Simulation summary

Calculations on tetragonal titanium aluminide (TiAl) (P4/mmm) (L1₀ lattice, sheared in the [110] direction on the (001) plane, remaining stresses relaxed) with r2SCAN (remark: run without spin, though a magnetic state lies lower at the highest stress; past the first instability in r2SCAN) yield a d(Ti–Al) of the most stretched bond at shear strain γ = 21% of 3.139 angstrom, a d(Ti–Al) of the most stretched bond at shear strain γ = 24.5% of 3.199 angstrom and a d(Ti–Al) of the most stretched bond at shear strain γ = 28% of 3.259 angstrom.